* NiSi$_2$ in Fm$\bar{3}$m, V$_\text{Ni}$ defect: PBEsol + dilute-defect thermodynamics (remark: not checked against measurements; the real crystal may never be dilute in its defects) effective formation energy at low temperature (stoichiometric crystal) 0.78 eV
* oxygen vacancy (V_O) in amorphous indium gallium zinc oxide with In:Ga:Zn = 3:1:1, 168-atom supercell, sample 4: HISS + transition-state theory with r²SCAN prefactors (remark: a learned potential made the glass; not checked against measurements; the highest saddle's energy is only estimated) log10 of the defect's diffusivity in cm²/s (at 100 °C, Fermi level at the conduction band minimum, with trapping at charge 0) -18.5, log10 of the defect's diffusivity in cm²/s (at 200 °C, Fermi level at the conduction band minimum, with trapping at charge 0) -14.8, log10 of the defect's diffusivity in cm²/s (at 300 °C, Fermi level at the conduction band minimum, with trapping at charge 0) -12.4, log10 of the defect's diffusivity in cm²/s (at 400 °C, Fermi level at the conduction band minimum, with trapping at charge 0) -10.7
* Er-doped tetragonal (P42/nmc) Hf$_{0.5}$Zr$_{0.5}$O$_2$ with Er on 6.25% of cation sites and compensating vacancies on 1.56% of O sites, zero external stress, random alloy modelled by one Hf$_{15}$Zr$_{15}$Er$_2$O$_{63}$ SQS: HSE06 (remark: not checked against measurements) mean optical permittivity 4.55
* reaction C2* → 2 C* on Al/Sc-terminated Al3Sc(111) precovered with 13.8 Al per nm², periodic surface cell of 1.16 square nanometres: rev-vdW-DF2 (remark: not checked against measurements) reaction energy (each species adsorbed separately) -0.96 eV
* Be-doped tetragonal (P42/nmc) HfO$_2$ with Be on 3.12% of cation sites and compensating vacancies on 1.56% of O sites, ε$_{xx}$ = ε$_{yy}$ = +2% referred to the polar phase's (111) plane, this phase's own lowest-energy orientation, one SQS realization, Hf$_{31}$BeO$_{63}$: r²SCAN+rVV10 (remark: the tetragonal cell is distorted, and is tetragonal only on average) effective coordination number of Be 3.9, mean bond length of Be 1.654 Å, effective coordination number of Hf 6.5, mean bond length of Hf 2.130 Å, effective coordination number of O 3.2, mean bond length of O 2.109 Å
* amorphous mixed oxide of indium, gallium and zinc in the atomic proportions 1:3:6, O atom (bonded to 1 In, 1 Ga and 2 Zn; 2.82 Å from the defect) at an O vacancy holding two H (charge 0; as two H on metals; the missing O was bonded to 1 In, 1 Ga and 2 Zn; nearest metals Ga at 1.8 Å, Zn at 1.8 Å, Zn at 2.5 Å, In at 2.9 Å and Zn at 3.5 Å): r2SCAN (remark: such values missed their lab check; a learned potential made the glass; includes a lasting rearrangement of the glass) quadrupole coupling C_Q of ¹⁷O 2.65 MHz, field-gradient asymmetry η 0.57
* gaseous IrI: ωB97M-V//PBE0-D3(BJ) (remark: spin-orbit coupling is treated only roughly) energy of the broken-symmetry singlet relative to the triplet 34.4 kJ/mol
* Al–Cl bond cleavage (Al(Me-amd)Cl* → Al(Me-amd)* + Cl*) on the Al/Co termination of CoAl(110), Me-amd: N,N'-dimethylacetamidinate: rev-vdW-DF2 (remark: this method puts whole depositions too far uphill) reaction energy (each species adsorbed separately) -0.14 eV
* GeS$_2$ in non-crystalline form, reaction S-S + HF → S-F + H-S of one molecule with one S-S bond, at one 2.05 Å bond picked as typical, with the attacked S bonded to 1 S and 1 Ge, and the leaving S to 2 S at an angle of 107° to the bond: transition-state theory on r²SCAN+rVV10 (remark: not checked against measurements; a learned potential made the glass; other bonds change too; the highest of 2 saddles; a higher saddle may lie on the way; no tunnelling or back reaction) log10 of the prefactor in s⁻¹ (including the zero-point term, 25 °C) 14.0, log10 of the rate constant in s⁻¹ (once the molecule is beside the bond, 400 °C) -6.6, log10 of the rate per bond in s⁻¹ (in equilibrium with the gas at 1 bar, 400 °C) -10.5, log10 of the prefactor in s⁻¹ (including the zero-point term, 400 °C) 13.1, log10 of the rate constant in s⁻¹ (once the molecule is beside the bond, 900 °C) 1.5, log10 of the rate per bond in s⁻¹ (in equilibrium with the gas at 1 bar, 900 °C) -3.2
* gaseous Mn(O2CH)2, name: bis(formato)manganese: r²SCAN-D4//ωB97X-D3(BJ) (remark: not checked against measurements; a ground state's spin is unsure) adiabatic electron affinity 0.65 eV, anion vertical detachment energy 1.77 eV
* wurtzite AlN in P63mc, O on N's site, charge -1, O relaxed off the site, no free-carrier scattering, 1e20 defects/cm³: PBEsol (partly with r²SCAN force constants) + T-matrix and Boltzmann transport (remark: the same calculation in r2SCAN missed its lab check on dopants that give free carriers; the defect's scattering is probably a little low) mean phonon-defect scattering rate from the force-constant change alone (2 THz) 8.4 ns⁻¹, mean phonon-defect scattering rate from the force-constant change alone (3 THz) 220 ns⁻¹, mean phonon-defect scattering rate from the force-constant change alone (4 THz) 45 ns⁻¹, mean phonon-defect scattering rate from the force-constant change alone (6 THz) 110 ns⁻¹, mean phonon-defect scattering rate from the force-constant change alone (8 THz) 110 ns⁻¹, mean phonon-defect scattering rate from the force-constant change alone (12 THz) 110 ns⁻¹
* Sn substituting for Al at the Σ5 (310)[001] symmetric tilt grain boundary in RuAl with the CsCl structure, ground-state solute position, one solute per 0.84 nm² of boundary: r2SCAN shortest Sn-Ru distance from the solute 2.60 Å, shortest Sn-Al distance from the solute 2.68 Å, Bader charge of the Sn solute 0.09 e, Voronoi volume of the Sn solute 15.4 Å³